First-principles data

tin on gallium's site with extra fluorine near the interface of amorphous SiO2 on amorphous InGaZnO4, model 2 (2.5 Å into the amorphous InGaZnO4 from interface 1) was studied in r2SCAN meta-GGA (remark: one site in one model; includes a wider rearrangement of the stack; not checked against measurements), where its fluorine binding energy with respect to interstitial F 7.0 Å into amorphous InGaZnO4 (positive = bound), Fermi level at the valence-band maximum of amorphous InGaZnO4 equals 0.17 eV.